Crystal, System, Theory, Result
the gas-phase reaction GaCl2(OtBu) → GaCl2 + OtBu, -, PBE0-D3(BJ), Ga-O distance to the leaving ligand in the reactant 1.748 Å; total Wiberg-Mayer bond order to the leaving ligand 0.90; relaxed force constant of the bond that breaks 405 N/m; Bader charge on the leaving ligand in the reactant -0.58 e; electronic dissociation energy to unrelaxed fragments 363 kJ/mol
gas-phase reaction GaH2(OH) → GaH2 + OH, -, PBE0-D3(BJ), Ga-O distance to the leaving ligand in the reactant 1.781 Å; total Wiberg-Mayer bond order to the leaving ligand 0.92; relaxed force constant of the bond that breaks 371 N/m; Bader charge on the leaving ligand in the reactant -0.65 e; electronic dissociation energy to unrelaxed fragments 455 kJ/mol
gas-phase reaction GaCl3(thf) → GaCl3 + THF, thf: tetrahydrofuran, PBE0-D3(BJ), Ga-O distance to the leaving ligand in the reactant 2.003 Å; total Wiberg-Mayer bond order to the leaving ligand 0.37; relaxed force constant of the bond that breaks 116 N/m; Bader charge on the leaving ligand in the reactant 0.10 e; electronic dissociation energy to unrelaxed fragments 148 kJ/mol
gas-phase reaction GaCl2(OiPr) → GaCl2 + OiPr, -, PBE0-D3(BJ), Ga-O distance to the leaving ligand in the reactant 1.750 Å; total Wiberg-Mayer bond order to the leaving ligand 0.88; relaxed force constant of the bond that breaks 408 N/m; Bader charge on the leaving ligand in the reactant -0.58 e; electronic dissociation energy to unrelaxed fragments 364 kJ/mol
gas-phase reaction GaMe2(OSiH3) → GaMe2 + OSiH3, -, PBE0-D3(BJ), Ga-O distance to the leaving ligand in the reactant 1.798 Å; total Wiberg-Mayer bond order to the leaving ligand 0.79; relaxed force constant of the bond that breaks 323 N/m; Bader charge on the leaving ligand in the reactant -0.71 e; electronic dissociation energy to unrelaxed fragments 486 kJ/mol
the gas-phase reaction Ga(dmae)3 → Ga(dmae)2 + dmae, dmae: 2-dimethylaminoethoxo, PBE0-D3(BJ), Ga-O distance to the leaving ligand in the reactant 1.828 Å; Ga-N distance to the leaving ligand in the reactant 4.161 Å; total Wiberg-Mayer bond order to the leaving ligand 0.67; relaxed force constant of the bond that breaks 277 N/m; Bader charge on the leaving ligand in the reactant -0.71 e; electronic dissociation energy to unrelaxed fragments 430 kJ/mol
gas-phase reaction GaCl2(O2CH) → GaCl2 + O2CH, -, PBE0-D3(BJ), Ga-O distance to the leaving ligand in the reactant 1.989 Å; total Wiberg-Mayer bond order to the leaving ligand 0.82; Bader charge on the leaving ligand in the reactant -0.64 e; electronic dissociation energy to unrelaxed fragments 449 kJ/mol
gas-phase reaction Ga(dmap) → Ga + dmap, dmap: 1-dimethylamino-2-propoxo, PBE0-D3(BJ), Ga-O distance to the leaving ligand in the reactant 1.857 Å; Ga-N distance to the leaving ligand in the reactant 2.415 Å; total Wiberg-Mayer bond order to the leaving ligand 1.14; Bader charge on the leaving ligand in the reactant -0.65 e; electronic dissociation energy to unrelaxed fragments 453 kJ/mol
the gas-phase reaction GaMe2(O2CH) → GaMe2 + O2CH, -, PBE0-D3(BJ), Ga-O distance to the leaving ligand in the reactant 2.053 Å; total Wiberg-Mayer bond order to the leaving ligand 0.78; Bader charge on the leaving ligand in the reactant -0.72 e; electronic dissociation energy to unrelaxed fragments 513 kJ/mol
gas-phase reaction GaMe2(dmae) → GaMe2 + dmae, dmae: 2-dimethylaminoethoxo, PBE0-D3(BJ), Ga-O distance to the leaving ligand in the reactant 1.856 Å; Ga-N distance to the leaving ligand in the reactant 2.161 Å; total Wiberg-Mayer bond order to the leaving ligand 1.05; Bader charge on the leaving ligand in the reactant -0.61 e; electronic dissociation energy to unrelaxed fragments 482 kJ/mol
gas-phase reaction Ga(acac)3 → Ga(acac)2 + acac, acac: acetylacetonato, PBE0-D3(BJ), Ga-O distance to the leaving ligand in the reactant 1.959 Å; total Wiberg-Mayer bond order to the leaving ligand 0.88; Bader charge on the leaving ligand in the reactant -0.70 e; electronic dissociation energy to unrelaxed fragments 487 kJ/mol
gas-phase reaction Ga(OH)3 → Ga(OH)2 + OH, -, PBE0-D3(BJ), Ga-O distance to the leaving ligand in the reactant 1.766 Å; total Wiberg-Mayer bond order to the leaving ligand 0.86; relaxed force constant of the bond that breaks 394 N/m; Bader charge on the leaving ligand in the reactant -0.63 e; electronic dissociation energy to unrelaxed fragments 427 kJ/mol
the gas-phase reaction GaF(OH)2 → GaF(OH) + OH, -, PBE0-D3(BJ), Ga-O distance to the leaving ligand in the reactant 1.753 Å; total Wiberg-Mayer bond order to the leaving ligand 0.90; relaxed force constant of the bond that breaks 418 N/m; Bader charge on the leaving ligand in the reactant -0.60 e; electronic dissociation energy to unrelaxed fragments 422 kJ/mol